Within HSE06 on r²SCAN geometries, an O atom (bonded to 3 In at 2.04 to 2.14 Å) in amorphous In-Ga-Zn-O (In:Ga:Zn = 3:2:1) (sample 8, generated by quenching, no defect introduced) (remark: such values missed their lab check; a learned potential made the glass) is found to have a quadrupole coupling C_Q of ¹⁷O of 5.16 MHz.
Within RPBE//rev-vdW-DF2, Ni(acac)2 adsorbed on Ni/Si-terminated NiSi(111) precovered with 3.9 CH3 per nm² (1.54 nm² cell, acac: acetylacetonate) (remark: the same calculation in rev-vdW-DF2 missed its lab check on clean surfaces) is found to have an adsorption energy (negative if bound) of 1.38 eV and a change in adsorption energy from the clean surface (positive if weaker) of 1.39 eV.
A freestanding [100]-oriented nanowire, 1.3 nm in diameter, of HfSi2 (space group Cmcm) (Hf10Si20 per period, 30 atoms in total) was studied in r2SCAN meta-GGA (remark: partly reconstructed from the ideal cut), where its density of states at the Fermi level equals 0.436 states/(eV atom).
Within DFT (PBEsol), the band of the rock of CH3 bonded to C (mixed with the C-C stretch of CH3 bonded to C; the 2nd highest in wavenumber of 3 such; one mode per cell) at the reacting site before the step Et* + H* → C2H6 (earlier: C2H6 dissociates at a bond to H) on clean Rh(111) surface (1.0 nm² per periodic cell) (remark: not checked against measurements) is found to have an infrared intensity (per cell, field normal to the surface) of 0.8 km/mol.
the Ni impurity in a Σ7 [-111](321) symmetric tilt boundary of BCC Mo (occupying Mo lattice sites, 5.38 solutes per nm²) was studied in LAK + Landauer transport (remark: the same calculation in r2SCAN missed its lab check on pure metals' clean boundaries; the solute changed the boundary's structure; may not be converged), where its specific resistance added to the clean boundary's equals 0.264 fΩ m², its specific resistance equals 1.07 fΩ m², its mean electron reflection probability equals 55.0 % and its Landauer conductance per area equals 0.5162 ×10¹⁵ S/m².
gaseous Mo(CO)4(PH3) (name: tetracarbonyl(phosphine)molybdenum) was studied in binary-encounter-Bethe (BEB) theory on G0W0 levels//ωB97X-D3(BJ) (remark: not checked against measurements), where its total electron-impact ionization cross section at 50 eV equals 22.0 Å², its total electron-impact ionization cross section at 70 eV equals 23.6 Å², its total electron-impact ionization cross section at 100 eV equals 23.3 Å², its total electron-impact ionization cross section at 200 eV equals 19.0 Å², its total electron-impact ionization cross section at 500 eV equals 11.4 Å² and its total electron-impact ionization cross section at 1000 eV equals 6.98 Å².
the elementary step SiH2Cl2* → SiHCl2* + H* on CoSi(100) (Co/Si termination, PF3 precoverage 4.3 nm⁻²) (slab cell with a surface area of 1.17 nm²) was studied in harmonic transition-state theory on RPBE//rev-vdW-DF2 (remark: the reactant is unbound in this method, so this means little), where its log10 of the forward rate constant in s⁻¹ (200 °C) equals 10.2, its log10 of the forward rate constant in s⁻¹ (300 °C) equals 10.7 and its log10 of the forward rate constant in s⁻¹ (400 °C) equals 11.0.
Within ωB97M-V//ωB97X-D3(BJ), the gas-phase dissociative ionization e⁻ + Ti(C5Me5)H3 → Ti(C5Me5)H2 + H⁺ + 2 e⁻ (remark: not checked against measurements) is found to have a thermochemical threshold energy at 0 K of 15.82 eV.
The Y–N complex (Y_Hf–N_O) in ordered Hf0.5Zr0.5O2 (space group Pc) (polar orthorhombic phase, Hf and Zr in alternate (001) planes, charge +3, spin 1/2, on the O site with 2 Hf and 1 Zr at a mean 2.11 Å, about C1 symmetry, nucleus: O with 2 Zr at 2.02 to 2.20 Å and 1 Hf at 2.13 Å, 3.25 Å from the atom with the most spin) was studied in HSE06 hybrid DFT, where its isotropic ¹⁷O hyperfine coupling a equals -2.86 MHz, its axial ¹⁷O hyperfine coupling b (A∥ = a + 2b) equals -1.57 MHz, its quadrupole coupling eQVzz/h of ¹⁷O equals 1.58 MHz, its field-gradient asymmetry η equals 0.37, its net spin on the atom (in its Voronoi cell) equals 0.007 electrons and its net p spin on the atom (in its PAW sphere) equals 0.007 electrons.
Within LAK on r²SCAN geometries, S-doped GaP (F-43m, 6.25% of P sites substituted, 1.5×10²¹ cm⁻³) (regularly spaced neutral dopants, constrained to the pristine r2SCAN cell, no SO coupling) (remark: the same calculation in HSE06 missed its lab check) is found to have an optical effective mass (undoped host with as many electrons in rigid bands) of 0.431 m_e and a unscreened plasma energy (undoped host with as many electrons in rigid bands) of 2.22 eV.
An O atom (in C3H9O4Si; bonded to O and Si) of the adsorbed product of the step O-SiHMe(OEt)* + O3 → O-SiH(OEt)(OOOMe)* (earlier: SiHMe(OEt)2 binds at O-H and loses OEt as EtOH) on silanol-terminated SiO2 (α-cristobalite, (101) face) with 4.9 single ≡Si–OH sites per nm² (at a coverage of 0.61/nm²) was studied in PBEsol ΔSCF on r²SCAN+rVV10 geometries (remark: not checked against measurements; the product may have lower forms; less sure, as electrons probably drifted into a level that the hole pulls down), where its core-level O 1s binding-energy shift (relative to O bonded to O in gaseous O3) equals -3.48 eV.
polar orthorhombic (Pca21) Hf0.5Zr0.5O2 with Sc on 3.12% of the cation sites and F on 1.56% of the anion sites (stress-free, single Zr16Hf15ScO63F special quasirandom structure, collective polarization reversal through the Pbcm intermediate with oxygen crossing the cation planes) was studied in r²SCAN+rVV10, where its volume per cation site (at the transition state) equals 32.71 Å³ and its computed band gap (at the transition state) equals 4.68 eV.
Within DD-r²SCAN, Ru at an interstitial site in GaAs (total spin moment of 0 μB in the +2 charge state and 1 μB in the +1 charge state) (remark: such values missed their lab check) is found to have a relaxation energy (charge +2, from the geometry of charge +1) of 0.19 eV, a Huang Rhys factor (charge +2, from the geometry of charge +1) of 14, an effective phonon energy (charge +2, along the +2/+1 configuration coordinate) of 13 meV, a relaxation energy (charge +1, from the geometry of charge +2) of 0.17 eV, a Huang Rhys factor (charge +1, from the geometry of charge +2) of 13 and an effective phonon energy (charge +1, along the +2/+1 configuration coordinate) of 12 meV.
The H–Al complex (H_i–Al_Ti) in antiferrodistortive SrTiO3 (charge 0, atom: O with 1 H at 0.97 Å, 1 Al at 1.95 Å, 1 Ti at 2.23 Å and 4 Sr at 2.65 to 3.00 Å, 1.0 Å from the defect) was studied in r2SCAN meta-GGA, where its Bader charge of O (ground state) equals -1.44 e and its change in the Bader charge of O (from the perfect crystal) equals -0.13 e.
C on O's site next to Mg on Zr's site in monoclinic ZrO2 (space group P21/c) (charge 0, spin 1, on the O site with 3 Zr at a mean 2.09 Å, about C1 symmetry, nucleus: C with 1 O at 1.32 Å, 3 Zr at 2.36 to 2.71 Å and 1 Mg at 2.40 Å, part of the defect and with the most spin) was studied in HSE06 hybrid DFT, where its isotropic ¹³C hyperfine coupling a equals 47.3 MHz, its axial ¹³C hyperfine coupling b (A∥ = a + 2b) equals -30.4 MHz, its net spin on the atom (in its Voronoi cell) equals 1.198 electrons, its net s spin on the atom (in its PAW sphere) equals 0.034 electrons and its net p spin on the atom (in its PAW sphere) equals 0.598 electrons.
O interstitial near the m-ZrO2(001)/a-SiO2 interface (3.6 Å into the monoclinic ZrO2 from interface 1, bonded to 1 O + 3 Zr at charge +2, bonded to 3 Zr at charge -2) was studied in HISS (remark: one site in one model; a metastable level in HSE06; its depth differs with its charge; the same calculation in HSE06 missed its lab check), where its transition level above valence band of monoclinic ZrO2 (+2/+1) equals 2.57 eV.
Within r²SCAN+rVV10, the polar Pca2₁ phase of HfO2 with 6.25 cat.% La and 6.25 cat.% Ta (epitaxial constraint: polar phase (001), biaxial strain +2%, orientation of lowest energy for this phase, 1 SQS, Hf28La2Ta2O64) is found to have a mean Bader charge of La of 2.15 e, a mean Bader charge of Hf of 2.73 e, a mean Bader charge of Ta of 3.03 e and a mean Bader charge of O of -1.36 e.
The N–F complex (N_O–F_O) in θ-Al2O3 (charge -1, spin 1/2, on the O site with 3 Al at a mean 1.83 Å and the O site with 4 Al at a mean 1.93 Å, about C1 symmetry, nucleus: Al with 6 O at 1.78 to 2.04 Å, 3.23 Å from the atom with the most spin) was studied in PBEsol on HSE06 geometries (remark: this charge is never the stable one; the isotropic part lacks core polarization), where its isotropic ²⁷Al hyperfine coupling a equals 87.5 MHz and its axial ²⁷Al hyperfine coupling b (A∥ = a + 2b) equals 2.12 MHz.
aqueous-phase Hf–N bond scission by F⁻ in the model cluster HfF3-NH2 for the oxidised surface of hafnium nitride (pathway with the entering group first bound to the metal, at 1 M etchant with 3 more explicit waters) was studied in ωB97M-V/SMD//B3LYP-D4 (remark: this method missed its lab check; the metal has fewer neighbors than in many solids, so may react far more easily than its film; the metal may hold too few waters; ωB97M-V's barriers on metals are below measured ones), where its Gibbs energy barrier at 25 °C (largest rise from the reactants or any minimum reached first) equals 48.9 kJ/mol and its log10 of the Eyring rate per bond in s⁻¹ (25 °C, 1 mol/L of etchant) equals 4.2.
An In atom (neighbours O at 2.17, 2.24, 2.24, 2.24 and 2.31 Å; nearest metal Ga at 2.96 Å; 1.95 Å from the defect) with the most spin in its sphere at an O vacancy with one H 3.2 Å away (charge 0; as H on metal; the missing O was bonded to 4 In; the metals nearest to the vacant site are In at 1.9 Å, In at 2.0 Å, In at 2.4 Å, In at 3.8 Å and In at 3.8 Å) in amorphous In-Ga mixed oxide with a molar In-to-Ga ratio of 3:1 was studied in HSE06 on r²SCAN geometries (remark: not checked against measurements; a learned potential made the glass; it may ionize in a larger cell; this method's Ga and In couplings were 30 to 70% too small in two measured radicals; the isotropic part lacks core polarization; this form is never the stable one in HSE06), where its isotropic ¹¹⁵In hyperfine coupling equals 4467 MHz, its principal ¹¹⁵In hyperfine value (smallest in size) equals 4397 MHz, its principal ¹¹⁵In hyperfine value (middle in size) equals 4399 MHz and its principal ¹¹⁵In hyperfine value (largest in size) equals 4604 MHz.
Within rev-vdW-DF2, the reaction AlCl3* → AlCl2* + Cl* on Al-terminated γ-TiAl(110) precovered with 3.7 CH3CH(CH3)O per nm² (1.37 nm² cell) (remark: this method missed its lab check on clean surfaces' barriers; the layer rearranges into a higher form than its reference, and a lower one may exist; an adsorbed state may be short-lived; the search may have missed a lower arrangement of the layer; no saddle, as the path falls straight to the products) is found to have an energy of the proposed path's top above the adsorbed reactant of 0.05 eV.
The C_i–S_Ru defect pair in Ru (space group P6_3/mmc) (supercell of 96 sites, d_pair = 2.45 Å, no host neighbors in common, CN(C–Ru) = 5) was studied in r2SCAN meta-GGA (remark: not checked against measurements; the interaction reaches far, so further shells and periodic images may matter), where its binding energy (positive if they attract) equals 0.510 eV.
As_Ag at the (111) CTB in Ag (space group Fm-3m) (ΔE = E(site) − E(bulk site)) was studied in PBEsol on rescaled r²SCAN geometries (VASP) (remark: not checked against measurements), where its site energy (0.0 Å from the fault's middle, in hexagonal stacking) equals -0.037 eV and its site energy (2.4 Å from the fault's middle, in cubic stacking) equals -0.026 eV.
Within r²SCAN+rVV10, the band of the antisymmetric deformation of CH3 bonded to C (2 modes per cell) at the reacting site after the step O-H* + Ru(EtCp)(dmpd) → O-Ru(EtCp)* + Hdmpd (dmpd = 2,4-dimethylpentadienyl) on hydroxylated monoclinic HfO2(-111), with 2.3 terminal OH and 2.3 bridging OH per nm² (1.3 nm² cell) (remark: the product may have lower forms) is found to have a share of the named motion in the band of 79 %.